Computed values

The (11-20) surface of RbTlSnF6 [P3m1] (6.2 Å film) was studied in hybrid DFT (HSE06), where its computed Eg equals 6.13 eV. Within DFT (PBEsol), the (110) surface of V2RuFe [P4/mmm] (6.2 Å film) is found to have a computed Eg of 0.00 eV. Within DFT (PBEsol), a (10-10) film of GaN (thickness ≈ 14 Å, In substituted for the outermost Ga) is found to have a computed Eg of 0.55 eV. fluorite-type MgF2 was studied in GW (G0W0@PBE), where its computed Eg equals 10.41 eV. When MgF2 (P42/mnm) is measured, the band gap is 12.2 eV. zinc blende SnC [F-43m] was studied in HSE06@PBE, where its computed Eg equals 1.57 eV. A (10-10) film of TaN (about 8 Å thick, with V for the outermost Ta) was studied in DFT (r2SCAN), where its computed Eg equals 0.00 eV. ZrHfS4 [P2/m] was studied in PBE+D3(BJ), where its computed Eg equals 0.71 eV. The (001) surface of Li2AgSn2 [I41/amd] (9.9 Å film) was studied in WC, where its computed Eg equals 0.00 eV.